compound, symmetry, system, functional, volume [Å³/atom]
ordered Sn1.5Si1.5N4, "C2, #5", uniaxial strain ε = +1% along [001], r2SCAN meta-GGA, 12
ZnSnGePAs, "P1, #1", (001) in-plane biaxial strain of +2%, PET-OMAD-S (machine-learned potential), 22
Bi2AsSe2, "C2/m, #12", -, r²SCAN+D3(BJ), 28
Ir2PtCu, P4/mmm, -, rVV10, 15